Ga₅InAsSb₅ (space group P3m1) (uniaxial strain ∥ [0001]: +2.4%) was studied in DFT (r2SCAN), where its mean transverse strain ε_trans equals -0.397 %.

Within DFT (r2SCAN), FeSc₄ (space group I4/m) (uniaxial strain ∥ [001]: +1.5%) is found to have a mean transverse strain ε_trans of -0.448 %.

Co₄Y₂Si₃P (space group P4mm) (uniaxial strain ∥ [110]: -1%) was studied in DFT (r2SCAN), where its mean transverse strain ε_trans equals 0.245 %.

InCoSc₃ (space group P6₃/mmc) (uniaxial strain ∥ [11̄00]: -1.6%) was studied in DFT (r2SCAN), where its mean transverse strain ε_trans equals 0.484 %.

Within hybrid DFT (HSE06), ilmenite-type MgGeO₃ (uniaxial strain ∥ [0001]: -1%) is found to have a mean transverse strain ε_trans of 0.167 %.

Within DFT (r2SCAN), In2Ga2N3As (space group P3m1) (+1.6% uniaxial strain along [0001]) is found to have a mean transverse strain ε_trans of -0.416 %.

TaSbRh6 (space group P4/mmm) (-2.4% uniaxial strain along [110]) was studied in DFT (r2SCAN), where its mean transverse strain ε_trans equals 0.647 %.

Within DFT (r2SCAN), InNi₃ (space group P6₃/mmc) (uniaxial strain ∥ [0001]: -2.4%) is found to have a mean transverse strain ε_trans of 0.776 %.

Within hybrid DFT (HSE06), Al₅As₄Sb (space group I4̄) (uniaxial strain ∥ [001]: +2.25%) is found to have a mean transverse strain ε_trans of -0.687 %.

TiSn₂O₄ (space group P4₂/mbc) (uniaxial strain ∥ [110]: +3%) was studied in DFT (r2SCAN), where its mean transverse strain ε_trans equals -0.539 %.

Si₃Ge₆C (space group R3m) (uniaxial strain ∥ [0001]: -1%) was studied in DFT (r2SCAN), where its mean transverse strain ε_trans equals 0.173 %.

rhombohedral perovskite AlBiO₃ (uniaxial strain ∥ [112̄0]: -2.4%) was studied in hybrid DFT (HSE06), where its mean transverse strain ε_trans equals 0.860 %.

Ga5Al2As5Sb2 (space group R3m) (+3% uniaxial strain along [0001]) was studied in DFT (r2SCAN), where its mean transverse strain ε_trans equals -0.511 %.

hexagonal SrNiO3 (space group P63/mmc) (-3% uniaxial strain along [1-100]) was studied in hybrid DFT (HSE06), where its mean transverse strain ε_trans equals 0.667 %.

Within DFT (r2SCAN), D019 InTi₃ (uniaxial strain ∥ [11̄00]: -0.5%) is found to have a mean transverse strain ε_trans of 0.159 %.

Within DFT (r2SCAN), Ti₈Ge (space group I4/mmm) (uniaxial strain ∥ [110]: +2%) is found to have a mean transverse strain ε_trans of -0.765 %.

Within DFT (r2SCAN), PdCuMg₄Ge₂ (space group P6̄m2) (uniaxial strain ∥ [11̄00]: +1%) is found to have a mean transverse strain ε_trans of -0.414 %.

MgZn2O3 (space group P3m1) (-1.2% uniaxial strain along [11-20]) was studied in DFT (r2SCAN), where its mean transverse strain ε_trans equals 0.429 %.

Within DFT (PBEsol), FePd5Sb (space group P4/mmm) (-2.25% uniaxial strain along [110]) is found to have a mean transverse strain ε_trans of 0.728 %.

Within DFT (r2SCAN), Ag₂Pd₅Te (space group I4mm) (uniaxial strain ∥ [001]: -1.2%) is found to have a mean transverse strain ε_trans of 0.597 %.

TiMgF₆ (space group P3̄1c) (uniaxial strain ∥ [0001]: +3%) was studied in hybrid DFT (HSE06), where its mean transverse strain ε_trans equals -0.700 %.

Within DFT (r2SCAN), defect chalcopyrite Ga₂HgSe₄ (uniaxial strain ∥ [001]: +3%) is found to have a mean transverse strain ε_trans of -1.153 %.

GeSb₂Te₄ (space group R3m) (uniaxial strain ∥ [112̄0]: +2.4%) was studied in rev-vdW-DF2, where its mean transverse strain ε_trans equals -0.708 %.

GaCd₃In₄Zr₈ (space group I4/mmm) (uniaxial strain ∥ [001]: -0.5%) was studied in DFT (r2SCAN), where its mean transverse strain ε_trans equals 0.189 %.